Computed values

Within r2SCAN+rVV10, for the best-conducting or the mean polarisation, CsCl-type CaTl (Pm$\bar{3}$m) (wavelength: 633, thickness: 10) is found to have an energy of the lowest plasmon for the best-conducting or the mean polarisation of 10.61 eV.

Within r2SCAN meta-GGA, Ba$_2$BiScO$_6$ (Fm$\bar{3}$m) is found to have a change of the mean refractive index with pressure of -3.06 10⁻³ per GPa, a largest stress-optic coefficient of 3.42 per TPa, a largest acousto-optic figure of merit for longitudinal sound of 1.59 10⁻¹⁵ s³/kg and a largest Brillouin figure n⁷p²/ρv of 61.3 10⁻⁹ m² s/kg.